Simulation summary

La on Zr's site next to a vacancy of O in HfZrO4 (Pc) (on the O site with 1 Hf + 2 Zr neighbours at a mean 2.11 Å, net spin 1 μB at charge 0 and 0 μB at charge -1) was studied in HSE06 + one-dimensional multiphonon theory (remark: such values missed their lab check badly, and real capture can be far faster), where its electron trapping cross-section at 300 K, direct multiphonon mechanism, trap charge 0 before capture equals 2e-15 cm², its electron trapping cross-section at 150 K, direct multiphonon mechanism, trap charge 0 before capture equals 2.5e-15 cm², its electron trapping cross-section at 450 K, direct multiphonon mechanism, trap charge 0 before capture equals 1.7e-15 cm², its nonradiative electron capture coefficient at 300 K, direct multiphonon emission, for a center initially in charge state 0 equals 1.7e-08 cm³/s and its activation energy of the electron capture cross-section near 300 K, charge state 0 equals -0.01 eV.
Ta on Al's site in α-Al2O3 (R-3c) (net spin 2 μB at charge 0 and 3 μB at charge -1) was studied in r2SCAN + one-dimensional multiphonon theory with HSE06 coupling (remark: such values missed their lab check badly, and real capture can be far faster), where its electron trapping cross-section at 300 K, direct multiphonon mechanism, trap charge 0 before capture equals 1.9e-15 cm².